Simulation summary

compound & symmetry & method & net magnetization [μB/atom] & experiment \\
\hline
BiNi₂ScO₆ & R3 & r²SCAN+U & 0.00 & - \\
ZrNb₂Te₆ & C2/m & r²SCAN+rVV10 & 0.00 & - \\
Sr₂MnRh₃As₄ & P4̄m2 & r²SCAN & 0.00 & - \\
Ba8AlSn2 & C2/m & r²SCAN & 0.00 & - \\
Ta₄WMn & P4/mmm & r²SCAN & 0.00 & - \\
ScRu₂Si₂ & Pbcm & r²SCAN & 0.00 & - \\
La₁₂ScIn₃ & P4/mmm & r²SCAN & 0.02 & - \\
MoMnB₃ & Cmcm & r²SCAN & 0.41 & - \\
Ca₂MnO₃ & Immm & r²SCAN+U & 0.00 & - \\
Rh2O3(II)-type Fe₂O₃ & - & r²SCAN+U & 0.00 & Fe2O3 (γ): saturation moment per atom = 0.48 μB (0 K) \\
PuTiF₇ & P2₁ & r²SCAN+U & 0.56 & - \\
CeMnON & Pmc2₁ & r²SCAN & 0.00 & - \\